Simulation summary

* (001)-oriented indium surface (I4/mmm, No. 139), 9.1 Å thick: r²SCAN work function φ 4.04 eV [measured: In (tetragonal, I4/mmm): work function 4.12 eV]
* ordered In0.25Ga0.75Se (Cm, No. 8), isolated sheet, 2 monolayers: MS2 calculated direct band gap 1.761 eV
* ordered Sc0.6Al0.4N (Immm, No. 71): GGA-PBE mh* (harmonic average over directions) 0.414 m0
* (100)-oriented CoAgSn2 surface (Pmn2_1, No. 31), 7.8 Å thick: r²SCAN work function φ 4.09 eV